When La₂GeI₂ in P-3m1 is calculated with HSE06+D3(BJ), the theoretical band-gap energy is 0.67 eV.

We ran PET-MAD-S 1.6 (machine-learned potential) on a niobium-on-zirconium substitution (Nb(Zr)) (site 1 of 2) in Zr₃MoRu₂Si₃ in Cm (1 out of 9) and found that its substitution energy E_sub is 0.73 eV.

When the (100) facet of Ni₅O₈ in C2/m (9.0 Å slab) is calculated with DFT-r2SCAN (remark: not the ground state), the electron affinity (EA) is 5.01 eV.

We ran r2SCAN+D3(BJ) on an iodine-on-selenium substitution (I(Se)) (site 3 of 3) in CdZn₂Se₃ in Cc (1 out of 18) (remark: doubtful: it includes the strain energy of another functional's geometry) and found that its substitution energy E_sub is 1.85 eV.

We ran DFT-r2SCAN on the (010) surface of Zr2CoGa in P21/m (11.3 Å film) and found that its work function is 3.89 eV.

When a neutral S-on-Se antisite (3-fold site) in a sheet of Sb6S4Se2Te3 (30-atom cell) is calculated with DFT-HSE06, the theoretical widest gap in the density of states around E_F is 1.014 eV and the theoretical energy of the lowest unoccupied state relative to the highest occupied state is 1.014 eV.

We ran r2SCAN+SOC on Zr₂TeSe in Amm2 and found that its ΔE_f is -1.17 eV per atom.

When SrFe₂NAs in Cmcm is calculated with DFT-PBEsol, the lowest optical phonon frequency at Γ (imaginary shown as negative) is 134.8 cm^-1.

We ran DFT-HSE06 on a zinc-on-tin substitution (Zn(Sn)) in HfPd₉Sn₂ in P4/mmm (1 out of 4) and found that its density of states within about 0.4 eV of the Fermi energy is 0.234 states/eV per atom.

When the (101) facet of Ta₂Nb₂Ru in I4/mmm (9.4 Å slab) is calculated with r2SCAN+SOC, the work function is 3.44 eV.

When a copper-on-cobalt substitution (Cu(Co)) (site 3 of 3) in Co₃Pt₂Pd₂Ni in P-4m2 (1 out of 12) is calculated with MACE-MPA-0 (machine-learned potential), the substitution energy E_sub is -0.25 eV.

We ran r2SCAN+rVV10 on the (11-20) facet of Li₂NbF₆ in P-31m (9.9 Å slab) and found that its theoretical band-gap energy is 0.00 eV.

We ran r2SCAN-L on a neutral calcium-on-silver antisite defect (Ca(Ag)) in CaAgZn₄ in F-43m (24-atom cell, μ_i = μ_i(pure element)) (remark: doubtful: it includes the strain energy of another functional's geometry) and found that its defect formation enthalpy ΔH_f is -0.43 eV.

We ran rigid-ion Morse (force field) on TiSiO₄ in P6₃mc (remark: without LO-TO splitting) and found that its highest phonon wavenumber at q = 0 (without LO–TO splitting) is 1057 cm^-1.

We ran DFT-PBEsol on the (110) facet of FePt₅Zn₄ in P4/mmm (4.0 Å slab) and found that its density of states within about 0.2 eV of the Fermi energy is 0.474 states/eV per atom, its spin polarization near E_F is -24.93 % and its largest on-site spin moment is 3.111 μB.

When the (110) surface of CsRb4Br5 in I4/mmm (10.4 Å film) is calculated with vdW-DF-C09 (remark: doubtful: it includes the strain energy of another functional's geometry), the surface energy per unit area is 0.20 J/m².

When a neutral Ga-on-Cu antisite in InCuGa2O4 in C2/m (32-atom cell, from the pure elements) is calculated with r2SCAN+SOC (remark: doubtful: it includes the strain energy of another functional's geometry), the defect formation enthalpy ΔH_f is -0.72 eV.

When the (11-20) facet of Ti₂CuAl₄ in R3m (4.2 Å slab) is calculated with WC (remark: doubtful: the cells may differ in a second way, such as a distortion that only some of them made, so their differences needn't come from the stated change), the work function is 3.76 eV.

When Ga substituting for Si (site 8 of 10) in SnSi5 in P1 (1 in 30) is calculated with DFT-HSE06, the theoretical energy of the lowest unoccupied state relative to the highest occupied state is 0.000 eV.

When an arsenic-on-sulfur substitution (As(S)) (site 3 of 6) in MgCd₂Zn₃S₆ in P3m1 (1 out of 24) is calculated with r2SCAN+D4 (remark: doubtful: the moment doesn't fit the electron count, so bands are partly filled on this k-mesh), the net magnetic moment of the simulation cell (spin only) is 0.778 μB and the largest on-site spin moment is 0.251 μB.

We ran DFT-r2SCAN on the (101) facet of La₃Cr₂N₆ in I4/mmm (11.2 Å slab) (remark: doubtful) and found that its largest on-site spin moment is 1.705 μB.

We ran DFT (LDA) on Rh₃Ga in Pm-3m and found that its K_0 is 264 GPa.

We ran optB88-vdW on Ba₃SrCa₂O₆ in P-62m and found that its m_e* is 0.62 m0.

We ran DFT (LDA) on the (010) surface of Y3Ag2Si4 in C2/m (4.2 Å film) and found that its density of states within about 0.2 eV of the Fermi energy is 0.544 states/eV per atom.

When Ba₃Sc₂Bi₄ in C2/m is calculated with DFT-r2SCAN, the ΔE_f is -1.02 eV per atom.

When a neutral iron-site vacancy (V(Fe)) in Ta₃Fe in Pm-3n (supercell size: 32 atoms) is calculated with DFT-r2SCAN, the density of states within about 0.4 eV of the Fermi energy is 0.713 states/eV per atom.

When Ta substituting for Zr in ZrIn2Ga in P4/mmm (1 in 8) is calculated with DFT-PBEsol, the density of states within about 0.4 eV of the Fermi energy is 0.428 states/eV per atom.

When Cu substituting for Rh in NbRh in P4/mmm (1 in 16) is calculated with N12, the density of states within about 0.4 eV of the Fermi energy is 0.893 states/eV per atom.

When the (100) surface of Pd4Au5 in I4/mmm (8.5 Å film) is calculated with DFT-PBEsol, the work function is 5.06 eV.

When Zn substituting for Ni (site 3 of 4) in Ni4Cu3Al7 in Amm2 (25% Zn) is calculated with HSEsol, the density of states within about 0.4 eV of the Fermi energy is 0.212 states/eV per atom.

We ran MACE-MPA-0 (machine-learned potential) on a manganese-on-nickel substitution (Mn(Ni)) (4-fold site) in CaLa₂Ni₄Ga₂ in C2/m (1 out of 12) and found that its substitution energy E_sub is 0.98 eV.

When the (001) surface of Nb4SbSe8 in F-43m (5.3 Å film) is calculated with DFT-PBEsol, the density of states within about 0.2 eV of the Fermi energy is 0.852 states/eV per atom.